HZO (HfZrO4) [Pc], complex formed by an Y-for-Zr substitution and an Y-for-Zr substitution, polar orthorhombic phase, Hf and Zr in alternate (001) planes, charge -1, spin 1/2, about C1 symmetry, nucleus: Y with 8 O at 2.15 to 3.05 Å, part of the defect, 2.4 Å from the atom with the most spin / DD-PBE0 on HSE06 geometries (remark: this charge is never the stable one) / Voronoi spin population of the atom -0.002 electrons